reaction Hf(cyclo[CCHCHCHCH])(CH3)2(Cp)* → Hf(CH3)2(Cp)* + cyclo[CCHCHCHCH]* on Si-terminated HfSi(210) (axes b < c < a); RPBE//rev-vdW-DF2 (remark: this method puts whole depositions too far uphill; an adsorbate's ring lies on the surface, and has nearly left its metal); reaction energy for separately adsorbed reactants and products -0.85 eV